We ran HSE06 on the N$_{\mathrm{S}}$-Nb$_{\mathrm{Mo}}$ complex in 2H-MoS$_{2}$ and found that its magnetic moment (q = 0) is 0 Bohr magnetons, its magnetic moment (q = -1) is 1 Bohr magnetons and its magnetic moment (q = -2) is 0 Bohr magnetons.
When the (001) surface of Ba3Sb2O6 [P-1] (ending in Ba over Sb, from the bulk band edges) is calculated with r2SCAN, the VBM depth below vacuum is 3.91 eV.